Within WC, YAg$_{2}$In$_{4}$ (space group P4/mmm) (on the lattice of ScAg2In4) is found to have a density of states within about 0.2 eV of the Fermi level of 0.383 states/eV per atom.
Co$_{3}$Cu (space group I4/mmm) was studied in HSE, where its density of states within about 0.2 eV of the Fermi level equals 0.407 states/eV per atom, its spin polarisation near the Fermi level equals -48.86 % and its largest spin moment on one atom equals 2.144 μB.